Computed values

When a (110) slab of L10 NiFe (d_slab = 7.0 Å) is calculated with AM05, the E_vac − EF is 4.22 eV.